Computed values

r2SCAN+U run on Yb2CoOsO6 (space group P-1) finished: ⟨q_Bader⟩(Yb) = 1.95 e, ⟨q_Bader⟩(Co) = 1.42 e, ⟨q_Bader⟩(Os) = 2.23 e, ⟨q_Bader⟩(O) = -1.26 e
r2SCAN+U+rVV10 run on monoclinic Mn5CrO12 (space group C2/m, No. 12) finished: Cr atomic magnetic moment μ(Cr) = 1.79 Bohr magnetons